DFT results

Formula	System	Functional	Remark	Quadrupole coupling C_Q of ¹¹⁵In [MHz]
amorphous InZnO_x (In/Zn = 2/1)	In atom (bonded to 6 O; 2.64 Å from the defect) at interstitial H (charge +1; as a hydroxyl; nearest metals Zn at 2.4 Å, In at 2.6 Å, Zn at 2.8 Å, In at 2.9 Å and In at 2.9 Å)	HSE06 on r2SCAN geometries	such values missed their lab check, which had only other elements; a learned potential made the glass	-177
amorphous In-Ga-Zn oxide (In:Ga:Zn = 3:2:1)	In atom (bonded to 5 O; to 6 O without the defect; 2.78 Å from the defect) at an O vacancy with one H 6.8 Å away (charge +1; as H on metal; the missing O was bonded to 2 In, 1 Ga and 1 Zn; the metals nearest to the vacant site are Zn at 1.9 Å, In at 1.9 Å, Ga at 2.3 Å, In at 2.5 Å and In at 3.4 Å)	LAK on r2SCAN geometries	such values missed their lab check, which had only other elements; a learned potential made the glass; includes a lasting rearrangement of the glass	261
amorphous InZnO_x (In/Zn = 1/1)	In atom (bonded to 5 O; 2.76 Å from the defect) at an O vacancy (charge +2; the missing O was bonded to 4 In; nearest metals In at 2.2 Å, In at 2.3 Å, In at 2.4 Å, In at 2.8 Å and Zn at 3.2 Å)	HSE06 on r2SCAN geometries	such values missed their lab check, which had only other elements; a learned potential made the glass; the sign means little, as η is near 1	266